Simulation summary

Q: What does SevenNet-l3i5 (machine-learned potential) give for RuRhAl2 in P2/m (P2/m order)?
A: The isotropic aggregate V_S is 3.044 km/s and the Debye temperature from elastic wave velocities is 427.4 K.

Task: estimate the DFT (PBE) result for TiTaN2 in I41/amd.
Answer: isotropic aggregate V_S 3.950 km/s and Debye temperature from elastic wave velocities 603.6 K

Task: estimate the DFT (PBEsol) result for WPt in P4/nmm.
Answer: isotropic aggregate V_S 2.286 km/s and Debye temperature from elastic wave velocities 308.0 K

Q: What does DFT (PBEsol) give for IrO2 in Pa-3?
A: The isotropic aggregate V_S is 3.443 km/s and the Debye temperature from elastic wave velocities is 538.9 K.

Q: What does r2SCAN meta-GGA give for In2GaP2As in Imm2?
A: The isotropic aggregate V_S is 2.796 km/s and the Debye temperature from elastic wave velocities is 318.2 K.

Q: What does DFT (PBEsol) give for rutile NiF2 in P4_2/mnm?
A: The isotropic aggregate V_S is 2.854 km/s and the Debye temperature from elastic wave velocities is 431.2 K.
Measurements on it find a transverse speed of sound of 3.088 km/s (rutile, 300 K, isotropic Hill average from single-crystal elastic constants, ultrasonic pulse) and a Debye temperature of 461.9 K (rutile, 300 K, from elastic constants, from Hill average sound velocities at room temperature, ultrasonic pulse).

Q: What does GFN1-xTB (tight binding) give for GeSi7C8 in P3m1?
A: The isotropic aggregate V_S is 6.287 km/s and the Debye temperature from elastic wave velocities is 920.9 K.

Q: What does r2SCAN meta-GGA give for ordered Sc0.8Ga0.2N in Immm (on the lattice of Sc4InN5)?
A: The isotropic aggregate V_S is 5.098 km/s and the Debye temperature from elastic wave velocities is 740.8 K.